{"compound": "YNbN2", "space_group": "P6_3/mmc", "system": "(11-20) facet, 6.3-Å-thick slab", "method": "LDA", "average DOS within approximately ±0.2 eV of the Fermi level [states/eV per atom]": 0.538}